Simulation summary

At the HSE06 level, a Sc<sub>In</sub> center in AISe (AgInSe<sub>2</sub>) (R-3m) (1 in 7) shows a density of states within about 0.4 eV of the Fermi energy of 0.088 states/eV per atom. According to PBEsol, a Si<sub>S</sub> center in zincblende cadmium(II) sulfide (F-43m) (1 in 16) has a substitution energy of 4.23 eV. At the r2SCAN level, CaSb7Te6 (Cm) (middle pair) (remark: doubtful) shows a pair interaction energy (negative = attractive) of 2.011 eV. At the PBEsol level, a (001)-oriented film of ScZr<sub>8</sub> (about 9 Å thick) shows a work function of 3.88 eV. According to r2SCAN+rVV10, Mg<sub>2</sub>Cr<sub>2</sub>O<sub>7</sub> (C2/m) has a volume per atom of 11.6 Å^3/atom. At the PET-OMat-S (machine-learned potential) level, In2Ga6As6BiP (Pm) shows a VRH shear modulus G of 28.80 GPa, a polycrystalline Young's modulus (Hill) of 72.90 GPa, a maximum zone-centre phonon frequency ω<sub>max</sub> of the modelled cell of 312.0 1/cm, an alloy formation enthalpy from the R3m parent compounds InGa<sub>3</sub>As<sub>3</sub>P and InGa<sub>3</sub>As<sub>3</sub>Bi of 13.27 meV per atom, a Poisson's ratio (Hill) of 0.266 and a longitudinal sound velocity v<sub>l</sub> (polycrystalline) of 4.108 km s⁻¹. At the HISS level, a (001)-oriented PtPd<sub>8</sub>Sn<sub>2</sub> surface (Immm) (11.8 Å film) (remark: doubtful: it includes the strain energy of another functional's geometry) shows a surface energy σ of 1.45 J/m^2. At the r2SCAN level, a neutral Ta-on-Pt antisite in TaPt (P4/nmm) (32-atom cell) shows a density of states within about 0.4 eV of the Fermi energy of 0.568 states/eV per atom. At the r2SCAN level, a neutral B<sub>i</sub> center in W<sub>2</sub>MnB<sub>2</sub> (P4/mbm) (30-atom cell, from the pure elements) (remark: not the ground state; doubtful) shows an E<sub>f</sub> of 2.50 eV. According to HSE06, a neutral v<sub>Al</sub> center in MgV<sub>4</sub>AlC<sub>2</sub> (P-6m2) (32-atom cell) has a density of states within about 0.4 eV of the Fermi energy of 0.458 states/eV per atom. At the optB88-vdW level, Zn<sub>5</sub>TeS<sub>2</sub>Se<sub>2</sub> (P1) (remark: doubtful: it includes the strain energy of another functional's geometry) shows an alloy formation enthalpy from the C2 parent compounds Zn<sub>5</sub>S<sub>3</sub>Se<sub>2</sub> and Zn<sub>5</sub>Te<sub>3</sub>Se<sub>2</sub> of 13.41 meV per atom. At the TM level, an In<sub>Au</sub> center (site 2 of 2) in TaAu<sub>4</sub> (C2/m) (1 in 24) shows a density of states within about 0.4 eV of the Fermi energy of 0.635 states/eV per atom. At the HISS level, Na<sub>3</sub>FeSiCO<sub>7</sub> (P2<sub>1</sub>/m) (remark: not the ground state) shows a volume per atom of 11.5 Å^3/atom. At the r2SCAN level, the (11-20) surface of Ni3Cu (R-3m) (4.9 Å film) shows a magnetization M of 0.55 μB per atom. At the PBEsol+DMFT level, Ta<sub>4</sub>RhGa (I422) shows a calculated E<sub>gap</sub> of 0.00 eV. According to PBEsol, an In<sub>Ni</sub> center (site 2 of 2) in α-nickel(II) molybdate (C2/m) (1 in 4) has a substitution energy of -0.85 eV. At the SG4 level, Ag<sub>2</sub>AuSn (Cmcm) (remark: doubtful: it includes the strain energy of another functional's geometry) shows an alloy formation enthalpy from the Cmcm parent compounds Au<sub>3</sub>Sn and Ag<sub>3</sub>Sn of -23.76 meV per atom. At the LDA level, a (110)-oriented Zr<sub>3</sub>FeN surface (Cmcm) (12.5 Å film) shows a work function of 3.28 eV. According to SOGGA, the (110) surface of Mg4Sc3Ag (P4/mmm) (12.3 Å film) (remark: doubtful: it includes the strain energy of another functional's geometry) has a surface energy σ of 1.15 J/m^2. At the HSEsol level, KNa<sub>2</sub>YBr<sub>3</sub>Cl<sub>3</sub> (P1) (remark: doubtful: it includes the strain energy of another functional's geometry) shows an alloy formation enthalpy from the R3 parent compounds KNa<sub>2</sub>YCl<sub>6</sub> and KNa<sub>2</sub>YBr<sub>6</sub> of 1.892 meV per atom. At the rVV10 level, ordered VSe<sub>0.75</sub>S<sub>1.25</sub> (Cm) shows a calculated E<sub>gap</sub> of 0.00 eV. According to r2SCAN, Sn substituting for Si (site 1 of 3) in Ta5Si3 (Fmmm) (1 in 12) has a substitution energy of 1.68 eV. According to PBEsol, the (11-20) surface of CoPdSi4 (R-3m) (3.9 Å film) has a density of states within about 0.2 eV of the Fermi energy of 0.428 states/eV per atom. According to r2SCAN, a (11-20)-oriented Hf<sub>2</sub>S<sub>3</sub> surface (R-3) (9.1 Å film) has a surface energy σ of 0.87 J/m^2.